Calculated properties

[r2SCAN molecular dynamics] cubic Si (Fd-3m), silicon recoil atom, bonded to 4 Si, 144-atom cell at 0 K, kicked along [-1 0.19 0], 47° from pointing at a bonded neighbour, on a line that passes 1.5 Å from the Si atom 4.3 Å ahead, one trajectory after a recoil of 22.6 eV: potential energy over the perfect crystal's (at 3.64 fs) = 1.33 eV, potential energy over the perfect crystal's (at 5.51 fs) = 2.75 eV, potential energy over the perfect crystal's (at 7.46 fs) = 4.31 eV, potential energy over the perfect crystal's (at 11.63 fs) = 6.22 eV, potential energy over the perfect crystal's (at 17.2 fs) = 6.31 eV, potential energy over the perfect crystal's (at 25.25 fs) = 8.45 eV